Calculated properties

When Ti6PdIn intermetallic (space group Pm-3) is calculated with PET-OMAD-S (machine-learned potential) (remark: without LO-TO splitting), the highest-frequency Γ mode without LO–TO splitting is 272 cm-1.